Computed values

* bare Cu(111) versus bare amorphous HfO2, initial uptake of HfCl4 with no inhibitor, 10 Pa precursor partial pressure: transition-state theory on rev-vdW-DF2//r2SCAN+rVV10 (no better than guessing on published processes) (remark: this method missed its lab check on sticking probabilities; first steps on ideal surfaces, not a film's selectivity; one patch of a glass that a learned potential made; the limits are for a further step that takes 1 s or no time; this approach missed its lab check on selectivity; uptake on bare HfO2 may be too high) lower limit of log10 of the uptake rate on Cu(111) over that on bare HfO2 (150 °C) -8.8, lower limit of log10 of the uptake rate on Cu(111) over that on bare HfO2 (250 °C) -10.2, lower limit of log10 of the uptake rate on Cu(111) over that on bare HfO2 (350 °C) -11.1, upper limit of log10 of the uptake rate on Cu(111) over that on bare HfO2 (150 °C) 0.0, upper limit of log10 of the uptake rate on Cu(111) over that on bare HfO2 (250 °C) 0.0, upper limit of log10 of the uptake rate on Cu(111) over that on bare HfO2 (350 °C) -0.1